{"compound": "4H-SiC", "system": "Mg replacing Si, 4H polytype, charge +1, spin 3/2, on the quasi-cubic site of Si, about C3v symmetry, nucleus: Mg with 4 C at 2.11 to 2.16 Å, part of the defect, 2.11 Å from the atom with the most spin", "method": "HSE06", "²⁵Mg nuclear quadrupole coupling constant [MHz]": 2.80, "EFG asymmetry parameter η": 0.00, "N↑ − N↓ in the atom's Voronoi cell [electrons]": 0.152, "s-projected spin magnetization within the atom's PAW sphere [electrons]": -0.013, "p contribution to the site's PAW-sphere spin magnetisation [electrons]": 0.058, "atomic d spin population ρ_d (PAW sphere) [electrons]": 0.021}
{"compound": "beta-Si3N4", "system": "H–Mg defect pair (H(i)–Mg(Si)), charge 0, spin 1/2, about Cs symmetry, nucleus: Mg with 4 N at 1.92 to 2.07 Å and 1 H at 2.12 Å, part of the defect, 1.94 Å from the atom with the most spin", "method": "PBEsol on HSE06 geometries", "²⁵Mg nuclear quadrupole coupling constant [MHz]": 16.2, "N↑ − N↓ in the atom's Voronoi cell [electrons]": -0.001}
{"compound": "α-quartz SiO2", "system": "Mg–As defect pair (Mg(Si)–As(Si)), charge 0, spin 1/2, about C1 symmetry, nucleus: Mg with 4 O at 1.81 to 1.92 Å, part of the defect, 1.9 Å from the atom with the most spin", "method": "PBEsol on HSE06 geometries", "remark": "HSE06, which gave the structure, may spread the hole too far", "²⁵Mg nuclear quadrupole coupling constant [MHz]": -16.8, "N↑ − N↓ in the atom's Voronoi cell [electrons]": -0.005}
{"compound": "rutile SnO2", "space_group": "P42/mnm", "system": "Mg on Sn's site, charge +1, spin 3/2, about Cs symmetry, nucleus: Mg with 6 O at 1.96 to 2.22 Å, part of the defect, 2.18 Å from the atom with the most spin", "method": "r2SCAN on HSE06 geometries", "remark": "a lower, rearranged state exists; the ground state is unsure", "²⁵Mg nuclear quadrupole coupling constant [MHz]": 7.69, "N↑ − N↓ in the atom's Voronoi cell [electrons]": -0.013}
{"compound": "bixbyite In2O3", "system": "Mg replacing In, charge +1, spin 1, on the In site with 6 O at a mean 2.19 Å, about C1 symmetry, nucleus: Mg with 6 O at 2.06 to 2.20 Å, part of the defect, 2.2 Å from the atom with the most spin", "method": "r2SCAN on HSE06 geometries", "remark": "a lower, rearranged state exists", "²⁵Mg nuclear quadrupole coupling constant [MHz]": 5.04, "N↑ − N↓ in the atom's Voronoi cell [electrons]": -0.012}
{"compound": "rocksalt MgO", "system": "B replacing Mg, charge 0, spin 1/2, about C3v symmetry, nucleus: Mg with 6 O at 1.96 to 2.13 Å, 4.7 Å from the atom with the most spin, mean of 3 alike", "method": "PBEsol on HSE06 geometries", "²⁵Mg nuclear quadrupole coupling constant [MHz]": -8.15, "N↑ − N↓ in the atom's Voronoi cell [electrons]": 0.005}
{"compound": "C", "space_group": "Fd-3m", "system": "substitutional Mg, charge +1, spin 3/2, about Td symmetry, nucleus: Mg with 12 C at 1.87 to 2.56 Å, part of the defect, 1.87 Å from the atom with the most spin", "method": "HSE06", "²⁵Mg nuclear quadrupole coupling constant [MHz]": 0.00, "N↑ − N↓ in the atom's Voronoi cell [electrons]": 0.193, "s-projected spin magnetization within the atom's PAW sphere [electrons]": -0.015, "p contribution to the site's PAW-sphere spin magnetisation [electrons]": 0.124, "atomic d spin population ρ_d (PAW sphere) [electrons]": 0.056}
{"compound": "diamond cubic Si", "system": "substitutional Mg, charge +1, spin 3/2, about Td symmetry, nucleus: Mg with 4 Si at 2.59 to 2.62 Å, part of the defect and with the most spin", "method": "PBEsol on HSE06 geometries", "remark": "a mean over unlike nuclei or directions", "²⁵Mg nuclear quadrupole coupling constant [MHz]": 0.00, "N↑ − N↓ in the atom's Voronoi cell [electrons]": 0.243}
{"compound": "α-Al2O3", "system": "H–Mg defect pair (H(i)–Mg(Al)), charge +2, spin 1, about C1 symmetry, nucleus: Mg with 6 O at 1.89 to 2.18 Å, part of the defect, 3.32 Å from the atom with the most spin", "method": "DD-PBE0 on HSE06 geometries", "²⁵Mg nuclear quadrupole coupling constant [MHz]": 12.0, "N↑ − N↓ in the atom's Voronoi cell [electrons]": -0.001}
{"compound": "InGaZnO4", "space_group": "P2/m", "system": "Mg on Zn's site next to Zn on Ga's site, Ga and Zn ordered in rows, charge 0, spin 1/2, about C1 symmetry, nucleus: Mg with 5 O at 1.96 to 2.10 Å, part of the defect, 2.04 Å from the atom with the most spin", "method": "PBEsol on HSE06 geometries", "²⁵Mg nuclear quadrupole coupling constant [MHz]": 6.48, "N↑ − N↓ in the atom's Voronoi cell [electrons]": -0.003}